Compound  System  Functional  Remark  q_Bader of the atoms that came from the gas, at the transition state [e]  Summed Bader charge of the atoms from the gas phase in the adsorbed-product state [e]
clean AlN(112̄0) slab  reaction Si2H6(g) → SiH3* + SiH3* (dissociative adsorption; SiH3 goes to the N atom and SiH3 to the Al atom) at two bonded surface atoms (bare Al and bare N), 1.07 nm² cell  r2SCAN+rVV10  charges from the smooth valence density  -0.06  -0.05